Calculated properties

1. As2FeSc6(21-30) surface in P-62m: r2SCAN meta-GGA surface energy 1.1 J/m²
2. cubic spinel Zn2GeO4 in Fd-3m, (100) surface: r2SCAN meta-GGA surface energy 1.1 J/m²
3. Zr4Zn2O in C2/m, (001) surface: r2SCAN meta-GGA surface energy 1.8 J/m²
4. Ge2LaPdRh(111) surface in P4/nmm: r2SCAN meta-GGA surface energy 1.3 J/m²
5. HInO2(001) surface in Pmn21: r2SCAN meta-GGA (remark: may be polar) surface energy 0.9 J/m²
6. La12Ni6Pb(100) surface in Im-3, spin-restricted: r2SCAN meta-GGA surface energy 0.9 J/m²
7. CaNbO4 in P21/c, (11-2) surface: r2SCAN meta-GGA surface energy 0.9 J/m²
8. PtS in P42/mmc, (112) surface: r2SCAN meta-GGA surface energy 1.1 J/m²
9. AsN3Th3(0001) surface in R3m: r2SCAN meta-GGA (remark: may be polar) surface energy 1.4 J/m²
10. Gd2Ni2Al in Immm, (112) surface: r2SCAN meta-GGA surface energy 1.2 J/m²
11. NiTeO3 in Pnma, (100) surface: r²SCAN+U surface energy 0.6 J/m²
12. alpha-F4Mn(101) surface: r²SCAN+U surface energy 0.2 J/m²
13. La2Rh2Sn(11-3) surface in C2/c: r2SCAN meta-GGA surface energy 1.0 J/m²
14. Ba4In6O13(010) surface in Iba2: r2SCAN meta-GGA surface energy 1.1 J/m²
15. Li3Ni4O8Sb(10-1) surface in C2/m: r2SCAN meta-GGA surface energy 1.6 J/m²
16. NTi3Zn2(211) surface in P4132: r2SCAN meta-GGA surface energy 2.1 J/m²